DFT results

* Ba2TiO4 (C2/m), temperature: 300: Boltzmann equation in r²SCAN average lattice thermal conductivity at room temperature from the Boltzmann transport equation with r2SCAN 1.36 W/m-K, worst-direction phonon thermal conductivity k_ph at room temperature (Boltzmann transport, r2SCAN) 1.22 W/m-K, κ_L anisotropy (max/min) at room temperature from the r²SCAN phonon BTE 1.30, average phonon linewidth-to-frequency ratio at room temperature from the Boltzmann transport equation with r2SCAN 5.6 %, coherence fraction κ_C/(κ_P + κ_C) at room temperature from r2SCAN BTE calculations 26 %